Computed values

| compound | space group | method | remark | result |
|---|---|---|---|---|
| RbYbO2 | R-3m | DFT-r2SCAN | - | phonon cutoff frequency 499 cm⁻¹; maximum longitudinal phonon frequency at the Gamma point 489 cm⁻¹; phonon band centre 239 cm⁻¹; Debye temperature from the mean lattice vibrational frequency 458 K; largest gap in the phonon spectrum 58 cm⁻¹; vibrational energy at 0 K 44.4 meV per atom |
| Zr4Zn2O | C2/m, no. 12 | DFT-r2SCAN | - | phonon cutoff frequency 441 cm⁻¹; phonon band centre 187 cm⁻¹; Debye temperature from the mean lattice vibrational frequency 359 K; largest gap in the phonon spectrum 88 cm⁻¹; vibrational energy at 0 K 34.8 meV per atom; specific isochoric heat capacity cv at T = 298 K 0.315 kJ/(kg K) |
| CuIrAsO6 | P-31c, no. 163 | DFT-r2SCAN | has imaginary modes; may be too low, without LO-TO splitting | phonon cutoff frequency 683 cm⁻¹ |
| ScRu6P4 | P-6m2, no. 187 | DFT-r2SCAN | - | phonon cutoff frequency 452 cm⁻¹; phonon band centre 240 cm⁻¹; Debye temperature from the mean lattice vibrational frequency 460 K; largest gap in the phonon spectrum 25 cm⁻¹; vibrational energy at 0 K 44.6 meV per atom; specific isochoric heat capacity cv at T = 298 K 0.313 kJ/(kg K) |
| Ag3SbF12 | P-1, no. 2 | DFT-r2SCAN | may be too low, without LO-TO splitting | phonon cutoff frequency 676 cm⁻¹ |
| BaMnO2Br | Cmcm | r2SCAN+U | - | phonon cutoff frequency 684 cm⁻¹; maximum longitudinal phonon frequency at the Gamma point 680 cm⁻¹; phonon band centre 258 cm⁻¹; Debye temperature from the mean lattice vibrational frequency 496 K; largest gap in the phonon spectrum 86 cm⁻¹; vibrational energy at 0 K 48.0 meV per atom |
| Dy2Sn2O7 | Fd-3m | DFT-r2SCAN | - | phonon cutoff frequency 769 cm⁻¹; phonon band centre 344 cm⁻¹; Debye temperature from the mean lattice vibrational frequency 659 K; largest gap in the phonon spectrum 21 cm⁻¹; vibrational energy at 0 K 63.9 meV per atom; specific isochoric heat capacity cv at T = 298 K 0.316 kJ/(kg K) |
| Sr2SnN2 | Cmce, no. 64 | DFT-r2SCAN | may be too low, without LO-TO splitting | phonon cutoff frequency 574 cm⁻¹ |